Computed values

At the GFN1-xTB (tight binding) level, orthorhombic Si2Ge3C [No. 44] ((001) in-plane biaxial strain of +0.5%) shows a volume of 19.6 Å³/atom.

At the r²SCAN+D3(BJ) level, orthorhombic ScLuS2BrCl [No. 25] shows a volume of 25.3 Å³/atom.

At the rVV10 level, triclinic NSe2O [No. 2] (under an applied pressure of 0.5 GPa) shows a volume of 18.8 Å³/atom.

According to LDA, orthorhombic GaScN2 [No. 65] has a volume of 10.2 Å³/atom.